formula & space group & case & functional & result & observed \\
\hline
Mn$_{2}$FeCo & Amm2 & +1% biaxial strain parallel to (001), zero out-of-plane strain & MEAM (force field) & energy relative to the unstrained cell 2.604 meV/atom; mean in-plane stress, positive in tension 3.421 GPa & - \\
Ga2AlB2N5 & R3m & at 9 GPa & LAK & electron effective mass 0.44 m_e & - \\
HfFe$_{5}$ & F$\bar{4}$3m & under biaxial strain of +2% in the (001) plane & PBEsol & volume 12.7 Å³/atom & - \\
In$_{2}$GaAlSb$_{4}$ & P3m1 & - & r2SCAN+D3(BJ) & shear modulus (Hill average) 26.21 GPa; Young's modulus (Hill average) 66.85 GPa; elastic constant C11 87.56 GPa; elastic constant C12 34.86 GPa; elastic constant C13 24.21 GPa; elastic constant C33 104.7 GPa & - \\
In$_{2}$S$_{2}$Se & R$\bar{3}$m & - & PET-MAD-S 1.6+D3(BJ) (machine-learned potential) & shear modulus (Hill average) 21.75 GPa; Young's modulus (Hill average) 55.63 GPa; elastic constant C11 114.2 GPa; elastic constant C12 44.76 GPa; elastic constant C13 19.10 GPa; elastic constant C33 41.65 GPa & - \\
Sr$_{3}$RuFe$_{2}$Se$_{9}$ & P$\bar{3}$m1 & - & SCAN+rVV10 & magnetic moment 0.69 μB/atom & - \\
trigonal Se & P3$_{1}$21 & +4.5% shear deformation between [11$\bar{2}$0] and [0001] & HSE06+D3 & theoretical band gap 1.99 eV & unstrained Se (grey (trigonal), P3121): band gap 1.8 eV \\
Gd$_{3}$NbO$_{7}$ & C222$_{1}$ & at p = 10 GPa & PBEsol & largest spin moment on one atom 6.771 μB & - \\